Calculated properties

Q: What does HISS give for Mn on Ti's site in rutile TiO2 (P42/mnm) (net spin 4 μB at charge +1 and 3 μB at charge 0) (remark: the same atoms are lower as another defect; depends on the cell's size; such values missed their lab check)?
A: The effective phonon energy (charge +1, along the +1/0 configuration coordinate) is 36 meV, the relaxation energy (charge 0, from the geometry of charge +1) is 1.36 eV, the Huang Rhys factor (charge 0, from the geometry of charge +1) is 33, the effective phonon energy (charge 0, along the +1/0 configuration coordinate) is 37 meV and the emission width at 0 K (electron capture at charge +1) is 0.56 eV.

Task: estimate the r²SCAN result for a Cd-for-Ga substitution (CdGa) in monoclinic Ga₂O₃ (Ga sublattice position coordinated by 6 O atoms, mean separation 2.00 Å, total spin magnetization 2 μB (charge state +1), 1 μB (charge state 0)) (remark: such values missed their lab check).
Answer: effective phonon energy (charge +1, along the +1/0 configuration coordinate) 31 meV, relaxation energy (charge 0, from the geometry of charge +1) 0.51 eV, Huang Rhys factor (charge 0, from the geometry of charge +1) 9.5, effective phonon energy (charge 0, along the +1/0 configuration coordinate) 37 meV and emission width at 0 K (electron capture at charge +1) 0.41 eV